Calculated properties

formula & space group & system & functional & remark & surface energy γ [J/m2] \\
\hline
(010) Ag2 Ge1 Hg1 Se1 Te3 surface & Cm, no. 8 & 13.3 Å thick film & optB88-vdW & doubtful: it includes the strain energy of another functional's geometry & 0.48 \\